Relaxed structures from a DFT study of an O vacancy near the interface of HfO2/SiO2 on Si(001) (model 2)

They can include metastable forms and reference structures, such as a clean host or a free molecule. Learned potentials proposed many of the starting structures, and made any amorphous part.

A periodic cell (H4Hf33O129Si122, charge +1, net moment 1 μB), relaxed in r2SCAN:
288
Lattice="10.8885 0 0 0 10.8885 0 -0.2638 -0.329 39.0348" pbc="T T T"
O 7.963 7.964 0.183
O 2.755 8.046 0.251
O 2.668 2.545 0.367
Si 7.37 1.608 0.63
Si 1.66 6.88 0.616
Si 9.036 9.151 0.558
Si 8.988 3.416 0.72
Si 6.855 6.859 0.681
Si 3.856 9.17 0.74
Si 1.582 1.399 0.785
Si 3.74 3.689 0.819
Si 10.785 8.005 1.743
Si 5.475 2.502 1.845
Si 8.042 5.216 1.906
Si 10.775 2.515 1.977
Si 8.101 10.737 2.033
Si 2.62 5.292 2.083
Si 5.379 8.011 2.077
Si 2.688 10.697 2.057
Si 9.471 6.615 3.201
Si 4.109 1.186 3.313
Si 6.705 3.894 3.316
Si 1.227 9.314 3.27
Si 9.521 1.123 3.392
Si 1.21 3.924 3.356
Si 4.033 6.61 3.403
Si 6.709 9.413 3.393
Si 2.673 2.552 4.633
Si 8.121 7.981 4.623
Si 8.101 2.529 4.658
Si 5.374 5.228 4.722
Si 10.764 5.295 4.686
Si 2.613 7.984 4.663
Si 10.848 10.654 4.727
Si 5.36 10.732 4.761
Si 1.334 1.169 6.014
Si 9.431 3.902 6.035
Si 1.273 6.626 6.034
Si 6.756 6.62 6.011
Si 3.97 9.34 6.046
Si 6.751 1.2 6.061
Si 3.997 3.89 6.063
Si 9.454 9.313 6.053
Si 5.387 2.548 7.414
Si 10.834 2.531 7.353
Si 2.632 5.269 7.394
Si 8.083 5.262 7.396
Si 5.361 7.965 7.365
Si 10.818 7.967 7.412
Si 2.643 10.705 7.415
Si 8.092 10.698 7.396
Si 4.026 1.171 8.742
Si 9.467 1.182 8.73
Si 1.28 3.894 8.738
Si 6.722 9.318 8.731
Si 6.737 3.92 8.782
Si 3.999 6.625 8.758
Si 9.45 6.606 8.752
Si 1.277 9.338 8.772
Si 2.669 2.545 10.071
Si 8.148 2.568 10.112
Si 10.792 5.236 10.101
Si 5.353 5.269 10.127
Si 2.649 7.992 10.14
Si 8.085 7.962 10.098
Si 5.372 10.681 10.081
Si 10.768 10.677 10.103
Si 1.275 1.176 11.361
Si 6.773 1.152 11.376
Si 1.24 6.602 11.447
Si 4.016 3.88 11.475
Si 6.734 6.62 11.479
Si 9.408 9.314 11.494
Si 4.03 9.364 11.495
Si 9.485 3.923 11.55
Si 5.448 2.474 12.744
Si 0.035 2.51 12.81
Si 2.608 5.254 12.786
Si 10.751 7.925 12.845
Si 5.435 8.022 12.849
Si 8.046 10.715 12.823
Si 2.594 10.758 12.753
Si 8.046 5.269 12.901
Si 3.976 1.234 14.083
Si 9.505 1.153 14.094
Si 4.018 6.619 14.07
Si 1.268 9.345 14.084
Si 1.377 3.846 14.249
Si 6.728 3.788 14.221
Si 9.339 6.667 14.324
Si 6.678 9.457 14.311
Si 4.978 4.902 15.297
Si 2.82 8.155 15.343
Si 3.422 3.118 15.405
Si 10.506 4.909 15.362
Si 10.657 10.516 15.431
Si 8.374 2.614 15.508
Si 4.89 10.515 15.523
Si 8.297 8.431 15.678
O 9.41 3.816 15.887
O 3.878 9.278 15.913
O 9.538 9.445 16.017
H 0.412 0.266 16.615
O 2.085 7.423 16.605
H 5.278 5.247 16.717
O 0.304 5.378 16.743
O 8.062 1.823 16.911
O 5.117 0.368 16.975
O 3.905 2.723 16.961
O 7.605 8.26 17.187
Si 1.149 6.479 17.491
Si 4.71 1.666 17.872
O 0.047 7.44 18.2
Si 7.657 1.392 18.414
O 2.065 5.577 18.492
O 7.663 10.639 18.528
O 6.137 1.992 18.623
Si 7.558 9.034 18.607
O 3.906 7.309 18.972
O 3.596 1.48 19.071
O 3.964 9.886 19.244
O 8.734 1.96 19.5
O 6.237 8.562 19.451
Si 3.047 6.102 19.641
Si 10.343 7.869 19.615
O 8.767 8.391 19.55
Si 4.65 8.513 19.737
Si 3.593 0.291 20.123
O 4.115 5.059 20.221
O 0.49 8.811 20.358
O 10.027 6.529 20.533
O 10.529 3.721 20.623
O 6.708 5.745 20.718
Si 9.655 2.343 20.799
O 2.013 6.548 20.846
O 2.22 -0.074 20.947
O 10.713 1.117 21.157
O 4.65 0.602 21.296
Si 5.328 5.093 21.296
O 4.141 8.384 21.288
Hf 8.196 6.727 21.485
Hf 2.003 8.47 21.645
O 5.545 3.546 21.697
Hf 0.246 5.21 21.828
O 7.003 10.397 21.784
Si 1.079 0.56 22.001
O 8.665 2.471 22.096
O 9.075 8.708 22.323
Si 5.597 0.042 22.434
O 9.074 5.417 22.638
O 6.806 7.856 22.6
O 4.955 5.852 22.71
Si 7.614 9.272 22.769
O 0.788 10.009 22.766
O 0.571 7.26 22.9
O 1.743 1.626 22.997
O 1.988 4.994 23.105
O -0.081 3.745 23.223
O 5.965 1.3 23.423
O 2.885 8.1 23.458
O 5.118 9.804 23.478
Hf 5.45 3.264 23.602
Hf 4.899 7.706 23.621
Hf 8.911 3.522 23.74
Hf 10.448 8.757 23.878
Hf 1.605 3.221 24.232
O 7.022 4.205 24.311
O 7.721 9.879 24.274
Hf 2.023 6.515 24.445
O 3.7 3.301 24.462
O 8.954 7.577 24.836
O 8.257 1.982 25.195
Hf 6.587 0.546 25.335
O 3.838 6.649 25.283
O 6.087 7.733 25.348
O 0.1 2.303 25.43
O 0.696 5.239 25.412
O 10.535 10.151 25.373
O 0.657 7.772 25.473
O 9.211 4.441 25.674
O 5.742 2.338 25.805
Hf 9.995 6.29 26.078
Hf 7.804 8.661 26.183
Hf 9.743 0.949 26.3
O 2.117 3.53 26.285
Hf 7.332 3.776 26.445
O 5.404 10.369 26.436
Hf 4.019 3.192 26.618
O 5.435 4.805 26.635
O 8.044 10.66 26.625
Hf 5.127 6.769 26.942
Hf 0.679 9.237 27.04
Hf 0.241 3.701 27.081
O 2.609 9.334 27.152
O 9.513 8.001 27.27
O 3.44 1.39 27.395
O 9.641 2.412 27.733
O 7.838 5.199 27.701
O 6.897 7.73 27.72
O 0.008 0.077 27.862
O 10.537 5.537 27.903
Hf 4.22 10.368 28.063
O 6.971 2.769 28.224
O 1.068 2.74 28.619
O 3.767 3.837 28.588
O 4.56 8.208 28.632
O 0.742 8.013 28.66
O 6.244 10.154 29.096
Hf 2.914 2.129 29.317
Hf 9.847 7.082 29.252
Hf 2.611 7.953 29.349
O 4.541 0.949 29.541
Hf 10.507 1.365 29.496
Hf 7.188 4.519 29.488
O 8.576 0.773 29.627
Hf 6.55 1.3 29.617
O 5.749 5.971 29.572
Hf 6.508 8.275 29.628
O 2.706 9.976 29.607
O 8.578 8.588 29.902
O 8.554 5.82 30.181
O 5.672 3.183 30.368
Hf 4.209 4.785 30.377
O 2.89 6.234 30.439
O 1.554 1.267 30.558
O -0.026 6.298 30.822
O 10.53 10.558 30.835
O 10.478 2.839 31.088
O 2.867 3.364 31.074
O 1.745 8.277 31.235
O 7.946 3.66 31.251
Hf 8.546 10.332 31.256
Hf 1.696 10.252 31.39
O 7.042 1.04 31.559
Hf 9.666 4.743 31.625
O 6.814 9.072 31.604
Hf 1.3 2.719 32.152
O 5.222 4.848 32.215
Hf 1.559 6.485 32.234
O 3.45 10.341 32.254
Hf 6.298 2.833 32.376
O 0.728 4.59 32.575
O 5.278 7.516 32.772
O 4.757 1.675 32.888
O 1.198 0.72 33.031
Si 6.249 8.765 33.12
O 8.887 10.342 33.219
O 8.952 5.315 33.343
Si 4.8 6.045 33.284
O 3.201 6.057 33.297
Si 4.314 0.207 33.372
O 0.573 7.473 33.593
O 5.518 10.067 33.753
O 7.482 8.395 34.114
O 6.642 3.341 34.233
O 1.6 2.628 34.448
Si 1.779 0.943 34.541
O 5.635 5.781 34.617
Si 8.598 9.516 34.59
O 3.299 0.453 34.658
Si 9.24 5.123 34.922
O 10.194 3.799 35.067
Si 0.061 7.607 35.11
O 9.986 8.908 35.184
Si 6.423 4.528 35.294
Si 0.804 3.567 35.606
O 10.025 6.363 35.558
O 0.872 0.374 35.725
O 1.636 4.905 35.79
O 7.893 4.971 35.789
O 7.93 10.348 35.818
O 1.365 7.533 36.099
O 5.482 4.191 36.552
Si 1.956 6.167 36.777
O 0.751 2.648 36.927
O 3.575 6.17 36.929
O 9.551 1.041 37.062
Si 0.262 1.099 37.059
Si 8.374 -0.056 37.298
Si 4.685 5.16 37.58
O 7.148 0.655 38.103
O 1.156 5.88 38.166
O 9.017 9.612 38.17
O 0.844 0.416 38.386
H 9.109 3.466 38.368
O 5.776 6.026 38.391
O 3.889 4.115 38.487
H 4.215 9.44 38.565

A periodic cell (H4Hf33O129Si122, charge +1, net moment 1 μB), relaxed in r2SCAN:
288
Lattice="10.8885 0 0 0 10.8885 0 -0.2638 -0.329 39.0348" pbc="T T T"
O 2.772 8.04 0.247
O 7.98 7.98 0.196
O 2.683 2.556 0.369
Si 1.68 6.871 0.609
Si 9.056 9.161 0.582
Si 7.38 1.618 0.65
Si 8.996 3.426 0.727
Si 6.873 6.875 0.692
Si 3.867 9.17 0.739
Si 1.599 1.401 0.765
Si 3.753 3.694 0.837
Si 10.804 8.002 1.744
Si 5.485 2.506 1.861
Si 8.052 5.225 1.914
Si 10.788 2.515 1.966
Si 2.63 5.296 2.095
Si 5.389 8.02 2.084
Si 2.697 10.701 2.05
Si 8.111 10.745 2.05
Si 9.483 6.623 3.206
Si 4.113 1.188 3.317
Si 6.714 3.905 3.324
Si 1.239 9.32 3.27
Si 9.535 1.135 3.396
Si 1.215 3.925 3.356
Si 4.043 6.619 3.409
Si 6.715 9.422 3.403
Si 2.679 2.558 4.634
Si 8.13 7.989 4.627
Si 8.112 2.54 4.662
Si 5.383 5.237 4.728
Si 10.773 5.298 4.688
Si 2.622 7.994 4.666
Si -0.03 10.661 4.727
Si 5.364 10.74 4.767
Si 1.341 1.178 6.017
Si 9.438 3.913 6.041
Si 1.28 6.634 6.034
Si 6.763 6.631 6.016
Si 6.757 1.211 6.063
Si 4.002 3.898 6.064
Si 3.975 9.349 6.052
Si 9.461 9.324 6.055
Si -0.048 2.541 7.356
Si 5.392 2.559 7.416
Si 2.638 5.279 7.396
Si 8.089 5.275 7.399
Si 5.368 7.976 7.369
Si 10.824 7.976 7.411
Si 2.649 10.716 7.418
Si 8.097 10.71 7.396
Si 4.03 1.183 8.744
Si 9.47 1.195 8.731
Si 1.284 3.907 8.74
Si 6.726 9.332 8.733
Si 6.741 3.934 8.781
Si 4.003 6.637 8.76
Si 9.454 6.62 8.755
Si 1.28 9.349 8.77
Si 2.672 2.557 10.072
Si 8.15 2.583 10.111
Si 10.795 5.25 10.102
Si 5.36 5.284 10.128
Si 2.651 8.005 10.139
Si 8.09 7.978 10.1
Si 5.375 10.695 10.083
Si 10.77 10.687 10.1
Si 1.275 1.185 11.357
Si 6.775 1.17 11.376
Si 1.239 6.62 11.446
Si 4.02 3.895 11.471
Si 6.74 6.637 11.48
Si 9.411 9.332 11.496
Si 4.029 9.376 11.495
Si 9.483 3.937 11.551
Si 5.449 2.493 12.743
Si 0.03 2.517 12.802
Si 2.61 5.271 12.776
Si 10.751 7.942 12.849
Si 5.437 8.037 12.847
Si 8.05 10.738 12.822
Si 2.593 10.77 12.752
Si 8.051 5.289 12.906
Si 9.501 1.175 14.106
Si 3.973 1.256 14.076
Si 4.02 6.631 14.066
Si 1.264 9.362 14.089
Si 6.725 3.812 14.221
Si 1.37 3.859 14.223
Si 9.34 6.69 14.336
Si 6.675 9.483 14.301
Si 4.966 4.909 15.299
Si 2.828 8.173 15.335
Si 3.397 3.133 15.396
Si 10.518 4.926 15.355
Si 10.653 10.534 15.44
Si 8.369 2.65 15.512
Si 4.887 10.541 15.515
Si 8.284 8.461 15.674
O 9.415 3.847 15.892
O 3.884 9.297 15.9
O 9.529 9.468 16.027
H 0.411 0.279 16.623
O 2.12 7.442 16.612
H 5.262 5.251 16.722
O 0.378 5.358 16.719
O 8.035 1.884 16.922
O 5.086 0.395 16.973
O 3.829 2.732 16.965
O 7.561 8.31 17.171
Si 1.18 6.485 17.477
Si 4.66 1.686 17.866
O 0.046 7.426 18.156
Si 7.601 1.452 18.416
O 2.099 5.611 18.5
O 7.599 10.701 18.511
O 6.079 2.049 18.609
Si 7.565 9.093 18.588
O 3.946 7.348 19.037
O 3.562 1.471 19.075
O 4.041 9.898 19.334
O 8.644 2.023 19.531
O 8.831 8.521 19.465
O 6.302 8.574 19.5
Si 10.347 7.907 19.556
Si 3.063 6.137 19.659
Si 4.723 8.522 19.819
Si 3.602 0.312 20.158
O 4.111 5.081 20.251
O 0.526 8.818 20.294
O 9.99 6.583 20.489
O 10.486 3.747 20.604
O 6.698 5.805 20.703
Si 9.634 2.356 20.79
O 2.217 -0.095 20.947
O 2.024 6.581 20.854
O 10.704 1.105 21.003
Si 5.362 5.099 21.272
O 4.602 0.675 21.359
O 4.222 8.371 21.378
Hf 8.204 6.761 21.51
Hf 1.983 8.502 21.631
O 5.572 3.561 21.695
Hf 0.198 5.251 21.79
O 6.993 10.529 21.817
Si 1.013 0.55 21.923
O 8.757 2.407 22.17
O 9.037 8.734 22.262
Si 5.614 0.232 22.49
O 9.083 5.484 22.64
O 6.762 7.94 22.563
Si 7.595 9.341 22.739
O 0.715 10.014 22.706
O 5.017 5.766 22.781
O 1.607 1.625 22.939
O 0.572 7.305 22.863
O 2.01 5.003 23.095
O -0.1 3.841 23.179
O 5.925 1.505 23.46
O 2.884 8.168 23.456
Hf 5.366 3.571 23.622
Hf 4.889 7.768 23.59
O 5.226 9.975 23.601
Hf 10.393 8.778 23.849
Hf 9.004 3.325 23.89
Hf 1.54 3.212 24.161
O 7.141 4.062 24.284
O 7.813 9.889 24.258
O 3.609 3.037 24.388
Hf 2.017 6.544 24.399
O 8.953 7.578 24.808
O 8.155 1.883 25.242
O 10.694 2.387 25.246
O 3.837 6.672 25.223
Hf 6.466 0.457 25.268
O 6.177 7.662 25.255
O 10.529 10.164 25.349
O 0.687 5.255 25.393
O 0.647 7.792 25.425
O 9.081 4.471 25.856
O 5.689 2.145 26.028
O 5.243 4.59 25.969
Hf 9.993 6.307 26.024
O 1.952 3.376 26.206
Hf 7.793 8.666 26.198
Hf 9.649 0.889 26.297
Hf 7.14 3.672 26.423
O 5.4 10.214 26.433
Hf 3.887 3.075 26.492
O 7.983 10.631 26.649
Hf 5.356 6.555 26.762
Hf 0.678 9.238 26.987
O 2.561 9.483 27.049
Hf 0.126 3.683 27.054
O 9.485 7.966 27.262
O 3.291 1.331 27.354
O 6.969 5.308 27.578
O 9.639 2.329 27.727
O 6.814 7.839 27.73
O -0.026 0.03 27.854
O 10.47 5.517 27.866
Hf 4.139 10.434 27.974
O 4.157 7.374 28.138
O 7.051 2.762 28.294
O 3.809 3.917 28.426
O 0.823 7.89 28.531
O 1.015 2.811 28.628
O 5.999 10.017 29.197
Hf 2.908 2.266 29.279
Hf 9.913 7.038 29.26
O 4.498 1.035 29.417
Hf 2.609 7.816 29.356
Hf 10.508 1.319 29.481
Hf 7.036 4.482 29.527
O 8.564 0.691 29.636
Hf 6.514 1.226 29.643
O 2.959 9.755 29.629
Hf 6.649 8.186 29.735
O 8.652 5.649 29.939
O 8.635 8.52 29.956
O 5.908 6.291 30.075
O 1.615 1.195 30.447
O 5.633 3.071 30.422
Hf 4.336 4.826 30.376
O 2.852 6.158 30.468
O -0.039 6.285 30.848
O 10.572 10.533 30.843
O 2.868 3.386 31.024
O 10.475 2.771 31.088
O 1.688 8.247 31.226
O 7.877 3.697 31.319
Hf 8.596 10.335 31.336
Hf 1.783 10.216 31.351
O 7.059 1.005 31.576
Hf 9.656 4.688 31.572
O 6.91 9.064 31.687
Hf 1.334 2.7 32.108
O 5.172 4.77 32.288
Hf 1.568 6.455 32.258
O 3.481 10.232 32.301
Hf 6.273 2.786 32.42
O 0.74 4.549 32.542
O 5.344 7.482 32.848
O 4.739 1.601 32.9
O 1.265 0.698 32.976
Si 6.304 8.734 33.185
O 8.997 5.319 33.3
Si 4.81 6.019 33.325
O 3.212 6.1 33.333
O 8.945 10.364 33.287
Si 4.325 0.136 33.413
O 0.577 7.459 33.606
O 5.55 10.031 33.809
O 7.544 8.387 34.177
O 6.629 3.272 34.28
O 1.626 2.608 34.406
Si 1.788 0.92 34.51
Si 8.648 9.517 34.648
O 3.293 0.396 34.682
O 5.63 5.721 34.661
Si 9.27 5.113 34.882
O 10.227 3.789 35.021
Si 0.085 7.59 35.127
O 10.03 8.902 35.24
Si 6.445 4.481 35.322
Si 0.834 3.556 35.566
O 10.042 6.344 35.554
O 0.841 0.38 35.678
O 1.668 4.891 35.766
O 7.929 4.941 35.752
O 7.962 10.355 35.857
O 1.393 7.51 36.107
O 5.545 4.163 36.615
Si 1.989 6.141 36.771
O 0.784 2.646 36.893
O 3.608 6.144 36.919
Si 0.281 1.104 37.037
O 9.57 1.064 37.09
Si 8.399 -0.037 37.333
Si 4.72 5.156 37.598
O 7.162 0.666 38.125
O 1.192 5.854 38.163
O 9.048 9.636 38.204
O 0.89 0.422 38.353
H 9.105 3.476 38.372
O 5.794 6.052 38.399
O 3.913 4.132 38.517
H 4.228 9.44 38.565

A periodic cell (H4Hf33O129Si122, charge +2), relaxed in HSE06:
288
Lattice="10.8885 0 0 0 10.8885 0 -0.2638 -0.329 39.0348" pbc="T T T"
O 7.927 7.992 0.207
O 2.7 8.09 0.289
O 2.638 2.594 0.379
Si 8.99 9.18 0.597
Si 7.326 1.641 0.691
Si 1.604 6.933 0.661
Si 6.81 6.896 0.696
Si 1.548 1.46 0.81
Si 8.944 3.443 0.775
Si 3.718 3.731 0.823
Si 3.81 9.207 0.771
Si 10.737 8.044 1.791
Si 5.434 2.539 1.882
Si 7.995 5.253 1.933
Si 10.743 2.552 2.019
Si 2.59 5.327 2.092
Si 5.339 8.043 2.098
Si 2.646 10.74 2.076
Si 8.065 10.763 2.074
Si 9.432 6.64 3.231
Si 4.073 1.213 3.338
Si 6.671 3.924 3.345
Si 1.195 9.351 3.298
Si 9.496 1.145 3.422
Si 1.189 3.958 3.38
Si 4.003 6.635 3.422
Si 6.674 9.433 3.422
Si 2.644 2.579 4.655
Si 8.073 2.553 4.677
Si 5.341 5.253 4.746
Si 10.736 5.32 4.706
Si 2.583 8.01 4.678
Si 8.087 8.002 4.65
Si 10.819 10.678 4.759
Si 5.326 10.756 4.781
Si 1.311 1.191 6.036
Si 1.248 6.648 6.05
Si 6.728 6.638 6.034
Si 6.725 1.218 6.077
Si 3.971 3.908 6.085
Si 9.409 3.919 6.052
Si 9.427 9.33 6.076
Si 3.943 9.357 6.064
Si 10.811 2.547 7.37
Si 5.363 2.563 7.429
Si 2.605 5.286 7.409
Si 8.059 5.277 7.41
Si 5.336 7.982 7.381
Si 10.795 7.983 7.427
Si 2.619 10.721 7.431
Si 8.065 10.714 7.411
Si 9.447 1.192 8.74
Si 6.702 9.327 8.745
Si 4.008 1.18 8.755
Si 1.262 3.904 8.753
Si 6.719 3.928 8.794
Si 3.979 6.636 8.77
Si 9.433 6.614 8.762
Si 1.258 9.35 8.784
Si 2.652 2.551 10.083
Si 8.131 2.575 10.122
Si 10.772 5.242 10.11
Si 5.335 5.276 10.133
Si 2.63 7.999 10.147
Si 8.072 7.97 10.105
Si 5.353 10.69 10.091
Si 10.747 10.685 10.109
Si 1.257 1.176 11.367
Si 6.761 1.154 11.382
Si 1.225 6.605 11.448
Si 4.006 3.882 11.482
Si 6.728 6.616 11.477
Si 9.396 9.319 11.501
Si 4.014 9.365 11.5
Si 9.47 3.922 11.56
Si 5.442 2.477 12.749
Si 0.019 2.507 12.817
Si 2.592 5.252 12.781
Si 10.74 7.923 12.845
Si 5.432 8.019 12.835
Si 8.036 10.719 12.828
Si 2.574 10.753 12.755
Si 8.031 5.262 12.907
Si 4.024 6.606 14.043
Si 9.497 1.148 14.109
Si 3.967 1.228 14.068
Si 1.257 9.332 14.091
Si 1.37 3.839 14.245
Si 6.728 3.775 14.238
Si 9.335 6.654 14.319
Si 6.675 9.443 14.3
Si 4.963 4.885 15.285
Si 2.843 8.145 15.313
Si 3.408 3.101 15.395
Si 10.502 4.898 15.364
Si 10.645 10.501 15.436
Si 8.378 2.607 15.537
Si 4.891 10.507 15.489
Si 8.295 8.411 15.664
O 9.41 3.815 15.913
O 3.882 9.275 15.893
O 9.521 9.436 16.02
H 0.395 0.241 16.628
O 2.175 7.369 16.594
H 5.244 5.244 16.707
O 0.317 5.376 16.742
O 5.124 0.365 16.939
O 8.091 1.821 16.96
O 3.869 2.705 16.965
O 7.619 8.218 17.191
Si 1.185 6.476 17.451
Si 4.694 1.639 17.842
O 0.098 7.486 18.125
Si 7.622 1.356 18.426
O 2.038 5.574 18.524
O 7.567 10.602 18.533
O 6.113 1.981 18.614
Si 7.58 8.998 18.596
O 3.596 1.391 19.044
O 3.832 7.318 19.08
O 4.227 9.862 19.369
Si 10.399 7.875 19.541
O 6.334 8.375 19.505
O 8.879 8.5 19.513
O 8.681 1.857 19.58
Si 3.068 6.011 19.655
Si 4.74 8.425 19.819
Si 3.703 0.266 20.157
O 4.221 5.023 20.158
O 9.978 6.492 20.378
O 0.664 8.576 20.387
O 10.583 3.564 20.55
O 6.805 5.581 20.654
Si 9.745 2.159 20.774
O 2.336 10.693 20.924
O -0.095 0.895 20.989
O 2.059 6.241 20.97
Si 5.42 4.986 21.24
O 4.71 0.709 21.324
Hf 8.216 6.661 21.413
O 4.209 8.212 21.378
Hf 0.184 5.166 21.579
O 5.42 3.495 21.822
Hf 2.031 8.215 21.791
O 7.1 10.542 21.798
Si 1.14 0.383 21.901
O 9.008 2.317 22.218
O 9.184 8.738 22.304
O 6.901 7.937 22.398
Si 5.696 0.231 22.466
O 9.118 5.324 22.511
O 5.17 5.801 22.696
Si 7.726 9.343 22.67
O 0.921 9.836 22.734
O 1.657 1.509 22.901
O 0.645 7.136 22.917
O 0.277 4.046 23.196
Hf 5.067 7.831 23.421
O 5.174 9.853 23.366
O 6.006 1.39 23.541
Hf 5.137 3.792 23.731
O 3.077 7.766 23.674
Hf 9.158 3.432 23.81
O 2.935 4.757 23.907
Hf 10.522 8.64 23.886
Hf 1.754 3.023 24.206
O 7.108 3.936 24.204
O 7.703 9.786 24.23
O 3.798 2.493 24.549
O 8.97 7.547 24.812
Hf 2.283 6.346 24.946
O -0.109 2.386 25.139
O 8.248 1.912 25.213
O 6.029 7.434 25.227
Hf 6.58 0.508 25.295
O 10.683 10.129 25.302
O 0.685 7.726 25.54
O 0.724 5.226 25.617
O 9.173 4.45 25.712
O 5.283 4.438 25.977
Hf 9.983 6.297 26.113
Hf 7.702 8.62 26.117
Hf 9.762 0.864 26.202
O 2.025 3.227 26.222
Hf 7.271 3.605 26.3
O 5.49 10.083 26.327
O 5.857 1.98 26.411
O 3.523 6.456 26.434
O 8.12 10.566 26.527
Hf 3.937 2.811 26.588
Hf 5.468 6.331 26.94
Hf 0.736 9.241 27.03
Hf 0.201 3.681 27.051
O 9.399 7.992 27.249
O 7.278 5.327 27.348
O 2.67 9.175 27.332
O 3.237 1.093 27.38
O 9.683 2.332 27.612
O 6.739 7.836 27.721
O -0.018 0.048 27.82
O 10.344 5.491 27.945
Hf 4.344 10.317 27.972
O 7.256 2.957 28.317
O 3.662 3.593 28.485
O 1.042 2.715 28.6
O 0.699 8.018 28.623
O 6.412 10.332 28.911
O 5.367 5.787 29.047
O 4.535 8.517 29.13
Hf 9.764 7.227 29.25
Hf 2.816 1.871 29.333
O 4.626 0.959 29.399
Hf 7.019 4.618 29.405
Hf 2.554 8.189 29.426
Hf 10.458 1.398 29.452
O 8.556 0.855 29.632
Hf 6.589 1.455 29.554
Hf 6.534 8.572 29.618
O 2.481 10.269 29.626
O 8.374 5.957 29.992
O 8.587 8.735 29.958
Hf 3.964 4.735 30.208
O 2.721 6.278 30.233
O 5.59 3.259 30.262
O 1.372 1.355 30.638
O -0.197 6.455 30.845
O 10.449 -0.261 30.868
O 10.353 2.943 31.04
O 2.772 3.314 31.017
O 7.805 3.841 31.181
O 1.719 8.391 31.248
Hf 8.497 10.506 31.34
O 7.012 1.212 31.515
Hf 9.547 4.848 31.54
Hf 1.563 10.367 31.48
O 6.75 9.296 31.594
O 5.15 5.026 31.955
Hf 1.166 2.812 32.142
Hf 1.451 6.576 32.195
Hf 6.196 2.968 32.304
O 3.353 10.495 32.252
O 0.627 4.697 32.485
O 5.24 7.658 32.648
O 4.701 1.78 32.836
O 1.092 0.839 33.079
O 3.152 6.152 33.114
Si 4.748 6.17 33.093
Si 6.17 8.908 33.095
O 8.891 5.389 33.276
O 8.801 10.512 33.29
Si 4.232 0.341 33.368
O 0.557 7.569 33.596
O 5.412 10.175 33.747
O 6.534 3.467 34.149
O 7.407 8.521 34.066
O 5.542 5.87 34.436
O 1.499 2.755 34.455
O 3.236 0.623 34.65
Si 1.705 1.083 34.575
Si 8.519 9.616 34.622
Si 9.151 5.223 34.866
O 10.099 3.905 35.044
Si 0.001 7.695 35.105
O 9.926 8.996 35.142
Si 6.311 4.662 35.202
O 9.933 6.463 35.492
Si 0.694 3.672 35.629
O 7.78 5.105 35.69
O 0.835 0.479 35.757
O 1.53 5.004 35.816
O 7.844 10.37 35.881
O 1.274 7.608 36.121
O 5.372 4.35 36.455
Si 1.865 6.25 36.824
O 0.624 2.743 36.933
O 3.48 6.239 36.978
O 9.483 1.068 37.063
Si 0.187 1.181 37.089
Si 8.314 -0.022 37.355
Si 4.62 5.234 37.588
O 7.099 0.693 38.16
O 1.064 5.961 38.2
O 8.973 9.65 38.21
O 0.783 0.509 38.405
H 9.058 3.477 38.418
O 5.729 6.074 38.397
O 3.896 4.129 38.479
H 4.166 9.466 38.589
